We ran RPBE against the same structure on Li2In (P6/mmm, no. 191) (compare: structure) and found that its DFT-RPBE total energy minus that of the lower structure reported for this attempt is 23 meV atom⁻¹.